| Compound | Symmetry | System | Theory | Remark | Result |
|---|---|---|---|---|---|
| tetragonal ZrIn2Zn | I4/mmm, No. 139 | - | PBEsol | - | elastic modulus C13 53.95 GPa; elastic modulus C33 156.4 GPa; elastic modulus C44 54.56 GPa; polarization-averaged intraband plasma energy 4.853 eV; unscreened plasma energy in the basal plane 4.877 eV; c-axis unscreened plasma energy 4.805 eV |
| Hg5SeTe4 | I-4 | - | Stillinger-Weber (force field) | - | modulus of rigidity (Hill average) 15.11 GPa; Hill-averaged Young's modulus 40.68 GPa; elastic modulus C11 61.58 GPa; elastic modulus C12 33.86 GPa; elastic modulus C13 36.45 GPa; elastic modulus C33 59.05 GPa |
| rhombohedral MgSiO3 | R3c, No. 161 | - | r2SCAN | - | directional harmonic mean hole mass ⟨1/mh*⟩⁻¹ 1.786 m₀ |
| SrCd2PtPb | I4mm | - | MACE-MPA-0 (machine-learned potential) | without LO-TO splitting | highest-frequency Γ mode without LO–TO splitting 112 cm⁻¹ |
| In2GaN3 | P-3m1 | at 20 GPa | HSE06 | - | computed minimum direct energy gap 2.497 eV |
| hexagonal CaPdO3 | P63mc, No. 186 | - | MS1 | doubtful | electron band mass 2.96 m₀ |
| rhombohedral HfSnPtSe6 | R3, No. 146 | (0001)-plane biaxial strain: +2.4% | rVV10 | - | strain energy per atom 8.279 meV/atom; mean in-plane stress (negative in compression) 2.042 GPa |
| tetragonal AgInI4 | I-4, No. 82 | at p = 3 GPa | HISS+SOC | - | computed minimum direct energy gap 2.659 eV |
| rhombohedral In5N2PAs2 | R3m, No. 160 | - | PBEsol | - | N(E) within ~0.2 eV of EF 0.087 states/eV per atom |
| tetragonal NiCu8 | I4/mmm, No. 139 | - | PBEsol | - | cell volume per atom 11.2 Å3/atom |
| tetragonal RuIrGe2 | P4/mmm, No. 123 | - | HSE06 | - | ΔHf -0.19 eV atom⁻¹ |
| trigonal HfMoS3Te | P3m1, No. 156 | at p = 3 GPa | r2SCAN | - | N(E) within ~0.2 eV of EF 0.571 states/eV per atom |
| tetragonal YPt2Cu | P4/mmm, No. 123 | fixed YPt2Pd cell | PET-OMat-S (machine-learned potential) | without LO-TO splitting | highest-frequency Γ mode without LO–TO splitting 192 cm⁻¹ |
| orthorhombic ordered Ba0.5Sr0.5GaSi | Pmm2, No. 25 | - | LDA | doubtful: it includes the strain energy of another functional's geometry | SrGaSi–BaGaSi mixing energy (P-6m2 endmembers as reference) 8.174 meV/atom |
| beta-Y2Si2O7 | C2/m, No. 12 | - | PBEsol | - | computed band gap 4.83 eV |
| hexagonal ordered KAgSe0.5Te0.5 | P-6m2, No. 187 | - | MACE-MPA-0 (machine-learned potential) | - | elastic modulus C44 8.60 GPa; Poisson's ratio (Voigt–Reuss–Hill average) 0.260; isotropic aggregate VP 2.941 km s⁻¹; polycrystalline transverse sound velocity 1.675 km s⁻¹; elastic Debye temperature θD 176.3 K |
| tetragonal AgReO4 | I-4, No. 82 | - | mBEEF | - | electron band mass 2.04 m₀ |
| orthorhombic ScTlTe3 | Cmc21, No. 36 | - | r2SCAN+D3(BJ) | - | mass density 6.298 g/cc; average nearest-neighbor distance 2.866 angstrom; unit cell dimension a 4.316 angstrom; unit cell dimension b 21.69 angstrom; c-axis length 7.123 angstrom; ⟨d⟩ from the Tl site to its 4 NNs 2.874 angstrom |
| orthorhombic AgSbSn | Pmc21, No. 26 | - | PBEsol | - | ΔHf 0.03 eV atom⁻¹ |
| rhombohedral MnPtF6 | R-3, No. 148 | - | r2SCAN+rVV10 | doubtful: it includes the strain energy of another functional's geometry | ΔHf -2.11 eV atom⁻¹ |
| monoclinic ordered Sr2Zn0.5Cd0.5Bi2 | Cm, No. 8 | (001)-plane biaxial strain: +1.2% | MACE-MPA-0 (machine-learned potential) | - | lowest zone-center optical phonon frequency (negative if imaginary) 37.98 cm⁻¹ |
| tetragonal NiCuIn4 | P4/mmm, No. 123 | - | PBEsol | without LO-TO splitting | highest-frequency Γ mode without LO–TO splitting 196 cm⁻¹ |
| BaCaGa4O8 | Imm2 | at 15 GPa | r2SCAN | - | static relative permittivity 9.1 |
| GaSb | - | - | rev-vdW-DF2 | - | cell volume per atom 29.4 Å3/atom |
| hexagonal Zr3CoNi2Al3 | P-62m, No. 189 | - | r2SCAN | - | ΔHf -0.61 eV atom⁻¹ |
| rhombohedral CdHg6Se5Te2 | R3m, No. 160 | - | r2SCAN | - | lowest zone-center optical phonon frequency (negative if imaginary) 13.44 cm⁻¹ |
| YCd2AsO6 | R3 | - | HSE06 | - | computed minimum direct energy gap 3.579 eV |
| orthorhombic AuAlS2 | Pccm, No. 49 | - | DD-r2SCANH | - | computed minimum direct energy gap 2.965 eV |
| tetragonal NiMgGe | P4/nmm, No. 129 | - | r2SCAN+rVV10 | - | computed band gap 0.00 eV |
| Ti2Pt2GeSi | R3m | - | MACE-MPA-0 (machine-learned potential) | - | elastic modulus C44 53.76 GPa; Poisson's ratio (Voigt–Reuss–Hill average) 0.347; isotropic aggregate VP 5.163 km s⁻¹; polycrystalline transverse sound velocity 2.500 km s⁻¹; elastic Debye temperature θD 321.9 K |
| rhombohedral LaAuMn2 | R3m, No. 160 | - | BLYP | not the ground state | N(E) within ~0.2 eV of EF 1.067 states/eV per atom; mean carrier speed at the Fermi energy 1.957 10⁵ m/s; near-EF spin polarization -55.03 %; highest spin magnetic moment among all atomic sites 3.867 μ_B |
| LiRhSe2 | R3m | - | PET-MAD-S 1.6+D3(BJ) (machine-learned potential) | - | modulus of rigidity (Hill average) 13.68 GPa; Hill-averaged Young's modulus 38.27 GPa; elastic modulus C11 122.2 GPa; elastic modulus C12 45.71 GPa; elastic modulus C13 34.21 GPa; elastic modulus C33 101.3 GPa |